GGA-PBEsol predicts that lithium niobate-type MgTiO3 (uniaxial strain ∥ [1-100]: +1.5%) (remark: doubtful) has an effective mass of electrons of 1.82 mₑ.